First-principles data

crystal  space group  theory  cell volume per atom [Å3/atom]
Pt2ZnPb2  P-3m1, no. 164  TM  21.3